DFT results

1. copper cluster (n = 3) on a monolayer MoS$_2$ support, no chemical reaction with the support: r2SCAN+rVV10 (remark: this method missed its lab check) energy of the heaped or upright form less the flat-lying form -0.19 eV
2. Ag_5/c-TaN(100) (clean surface, distorted cubic substrate), no chemical reaction with the support: RPBE (remark: the same calculation in r2SCAN+rVV10 missed its lab check; a larger cell may hold a lower, longer shape; a soft, vacancy-free slab, unlike the real crystal) energy of the heaped or upright form less the flat-lying form 0.20 eV
3. Cu_6/Si(100)-(2×1) with each dimer capped by one OH and one H, all OH groups lying along one side of the row, no chemical reaction with the support: rev-vdW-DF2 (remark: the same calculation in r2SCAN+rVV10 missed its lab check; an atom lies within the surface; rests on an intact structure that is metastable against reacting with the surface; the flat form isn't level) energy of the heaped or upright form less the flat-lying form -0.02 eV
4. Au_5 cluster on TiN(111) with NH at 100% of the next-layer N sites, no chemical reaction with the support: PBEsol (remark: the same calculation in r2SCAN+rVV10 missed its lab check; a larger cell may hold a lower, longer shape; an idealized termination) energy of the heaped or upright form less the flat-lying form 0.60 eV
5. Ti_5 on α-cristobalite SiO$_2$(101) with 4.9 F/nm², no chemical reaction with the support: r2SCAN+rVV10 (remark: this method missed its lab check; rests on an intact structure that is metastable against reacting with the surface; its magnetic state differs between methods; the flat form isn't level) energy of the heaped or upright form less the flat-lying form -1.53 eV
6. cluster of 5 Zn atoms on the bare (0001) surface of α-Al$_2$O$_3$, no chemical reaction with the support: rev-vdW-DF2 (remark: the same calculation in r2SCAN+rVV10 missed its lab check; the flat form isn't level) energy of the heaped or upright form less the flat-lying form -0.13 eV
7. Pd_6 cluster adsorbed on Ru(0001), no chemical reaction with the support: r2SCAN+rVV10 (remark: this method missed its lab check; a larger cell may hold a lower, longer shape) energy of the heaped or upright form less the flat-lying form 1.59 eV
8. copper cluster (n = 4) on a monolayer WSe$_2$ support, no chemical reaction with the support: PBEsol (remark: the same calculation in r2SCAN+rVV10 missed its lab check) energy of the heaped or upright form less the flat-lying form 0.00 eV